Calculated properties

Crystal  Space group  Functional  Remark  Hole mass (harmonic mean over directions) [m_e]
RbBaSrTlI6  R3, No. 146  DFT (PBEsol)  doubtful  2.275